First-principles data

Br6 Cu2 Te1 [No. 148] by LDA → mean electronic dielectric constant ε_∞ 6.287, zero-frequency electronic refractive index (directional average) 2.507
Cl3 Cs1 Sn1 [No. 62] by r²SCAN+D3(BJ) → mean electronic dielectric constant ε_∞ 3.396, zero-frequency electronic refractive index (directional average) 1.843
Ge1 Mg1 S2 [No. 166] by PBEsol (remark: doubtful) → mean electronic dielectric constant ε_∞ 10.64, zero-frequency electronic refractive index (directional average) 3.262
B1 In1 N4 Sc2 [No. 160] by PBEsol (remark: doubtful) → mean electronic dielectric constant ε_∞ 11.45, zero-frequency electronic refractive index (directional average) 3.384
zircon-type YVO₄, -3% isotropic strain within the (001) plane by r²SCAN → mean electronic dielectric constant ε_∞ 4.060, zero-frequency electronic refractive index (directional average) 2.015, birefringence (n_e − n_o) 0.178 [experiment: unstrained YVO4 (I41/amd): size of the birefringence 0.2268 (single crystal, at 589 nm, positive uniaxial); unstrained YVO4 (tetragonal, I41/amd): refractive index 2.1 (single crystal, average index)]
Al2 Nb1 O8 Ta1 [No. 71] by SG4 → mean electronic dielectric constant ε_∞ 4.928, zero-frequency electronic refractive index (directional average) 2.220
Ca4 S1 Se7 Si2 [No. 6], +1.6% biaxial strain parallel to (100), zero out-of-plane strain by r²SCAN+D4 → mean electronic dielectric constant ε_∞ 5.238, zero-frequency electronic refractive index (directional average) 2.289
Ag2 F1 Li1 O4 S1 [No. 111] by PBEsol → mean electronic dielectric constant ε_∞ 3.522, zero-frequency electronic refractive index (directional average) 1.877
Ba2 Bi1 O2 Sb1 Te3 [No. 8] by PBEsol (remark: doubtful) → mean electronic dielectric constant ε_∞ 13.34, zero-frequency electronic refractive index (directional average) 3.652
Be1 Cd3 S2 Te2 [No. 42] by PBEsol (remark: doubtful) → mean electronic dielectric constant ε_∞ 7.737, zero-frequency electronic refractive index (directional average) 2.782
Ag1 Al2 Au1 S4 [No. 82] by PBEsol (remark: doubtful) → mean electronic dielectric constant ε_∞ 7.029, zero-frequency electronic refractive index (directional average) 2.651
Cs3 F10 Rb1 Sb2 [No. 38] by PBEsol → mean electronic dielectric constant ε_∞ 2.503, zero-frequency electronic refractive index (directional average) 1.582